First-principles data

transition-state theory on rev-vdW-DF2//r2SCAN+rVV10 run on amorphous HfO2 with 6.7 OH/nm², reaction OH* + OctSH → C8H17S* + H2O (OctSH = 1-octanethiol), 2.39 nm² cell, gas at 10 Pa (remark: not checked against measurements; one patch of a glass that a learned potential made) finished: Ea,des of the gaseous product at 250 °C (Arrhenius) = 0.75 eV, 250 °C desorption rate constant of the gaseous product, as log10(k/s⁻¹) = 9.5
transition-state theory on r2SCAN+rVV10 run on bare TiN(100) surface, WOCl4 adsorbed on a full inhibitor layer of aniline (bound by aniline → C6H6N* + ½ H2; 4.5 per nm²), 1.78 nm² cell, gas at 10 Pa (remark: not checked against measurements; the adsorbed precursor is ionized, so this holds only at about one per cell; with estimated vibrations) finished: base-10 logarithm of the equilibrium fractional coverage of the intact adsorbate at 400 °C, without reactions = -6.5
r2SCAN+rVV10 run on SiOCH, modeled as methylated amorphous SiO2 with 2.8 Si-CH3 and 1.4 OH per nm², Co(CO)3(NO) adsorbed on a full inhibitor layer of (dimethylamino)trimethylsilane (bound by SiMe3(NMe2) + H* → SiC3H9* + C2H7N; 0.7 per nm²), 1.45 nm² cell (remark: one patch of a glass that a learned potential made; the slab may have a lower form) finished: minimum adsorbate–surface O–O distance = 2.82 Å, precursor Co height relative to the top of the undisturbed layer (highest heavy atom) = -2.8 Å, net Bader charge of the adsorbed molecule = -0.01 e
rev-vdW-DF2//r2SCAN+rVV10 run on bare W(110), reaction Hf(NMe2)4 → Hf(NMe2)3* + NMe2* (Hf(NMe2)4 = tetrakis(dimethylamido)hafnium) at a full inhibitor layer of (tert-butyl)(dimethylamino)dimethylsilane (bound by SiMe2(tBu)(NMe2) → SiC8H20N* + ½ H2; 2.0 per nm²), 1.48 nm² cell (remark: not checked against measurements; a higher saddle may lie on the way; the inhibitors move aside, over an unknown barrier) finished: saddle-point energy relative to the isolated reactants = 2.78 eV, activation energy from the adsorbed state = 3.41 eV, TS energy on the inhibited surface relative to that on the uninhibited surface, each at its best site = 5.79 eV